Calculated properties

Calculations on gas-phase AsHCl2 fragmenting into AsCl2 and atomic hydrogen with ωB97M-V//ωB97X-D3(BJ) (remark: not checked against measurements) yield a BDE(0 K) of 2.73 eV.
Calculations on gas-phase CHF3 fragmenting into CF3 and atomic hydrogen with PBE0-D3(BJ)//ωB97X-D3(BJ) (remark: not checked against measurements) yield a BDE(0 K) of 4.32 eV.